Simulation summary

formula & case & functional & C-H separation at the saddle point for the dissociating bond [Å] & ν$_{imag}$ of the transition state (magnitude, slab frozen) [1/cm] & transition-state net Bader charge of the adsorbate [e] & ZPE(TS) − ZPE(reactant state) [eV] \\
\hline
HCHO* → HCO* + H* on Mo(110) precovered with 3.6 PF$_{3}$/nm² & 1.12 nm² cell & rev-vdW-DF2 & 1.61 & 974 & -1.06 & -0.13 \\
(CH$_{3}$)$_{3}$CNH$_{2}$* → CH$_{3}$C(CH$_{2}$)(CH$_{3}$)NH$_{2}$* + H* on Ru(0001) with 1.9 nm⁻² of preadsorbed 1,3-cyclohexadiene & 1.59 nm² cell, chd: 1,3-cyclohexadiene & rev-vdW-DF2 & 1.55 & 980 & -0.12 & -0.16 \\
reaction Rh(acac)(cod)* → Rh(CH3C(O)CHC(CH2)O)(cod)* + H* on Rh(211) precovered with 11.2 H per nm² & 1.78 nm² cell, acac: acetylacetonate, cod: 1,5-cyclooctadiene & rev-vdW-DF2 & 1.46 & 888 & -0.09 & -0.04 \\
CH$_{3}$NN(ads) → CH$_{2}$NN(ads) + H(ads) on the Pt(111) surface & - & rev-vdW-DF2 & 1.70 & 676 & -0.32 & -0.18 \\